Simulation summary

SnGe6Se3Te4 (space group R3m, rhombohedral) | DFT (r2SCAN) (remark: doubtful: the gap is so narrow that the bands may be inverted) | mean electron mass: 0.20 electron masses
BaLaPSe (space group R3m), on the lattice of SrLaPSe | mTASK | mean electron mass: 0.39 electron masses
SrPbBi4O8 (space group Cm, monoclinic) | rev-vdW-DF2 | mean electron mass: 0.49 electron masses
SrHOBr (space group P63mc, hexagonal) | r2SCAN+D3(BJ) | mean electron mass: 0.36 electron masses
Sc2Se3 (space group R-3, rhombohedral) | DFT (r2SCAN) | mean electron mass: 1.09 electron masses
C22H24S2 (space group P-1, triclinic), at a pressure of 2 GPa | optB88-vdW | mean electron mass: 4.73 electron masses
C2H5N3O3 (space group Cc, monoclinic), at a pressure of 4 GPa | r2SCAN+rVV10 | mean electron mass: 2.75 electron masses
Sr2BiPO6 (space group Cmc21) | DFT-PBEsol | mean electron mass: 0.91 electron masses
Xe (space group P63/mmc, hexagonal), at a pressure of 2 GPa | GLLB-SC | mean electron mass: 0.35 electron masses
C12H16CdN2O8 (space group C2/m), at 3 GPa | r2SCAN+D3(BJ) | mean electron mass: 1.71 electron masses
Rb2CaBr4 (space group I4/mmm, tetragonal) | DFT (r2SCAN) | mean electron mass: 0.39 electron masses
Mg5MnS6 (space group C2/m, monoclinic) | TASK (remark: doubtful) | mean electron mass: 0.70 electron masses